When the (20-21) surface of Na3RhAu2Sn3 (P-62m) is calculated with r2SCAN meta-GGA, the surface energy is 0.64 J/m^2.
We ran r2SCAN meta-GGA on the LaTa3O9 (001) surface (Pnma) and found that its surface energy is 1.02 J/m^2.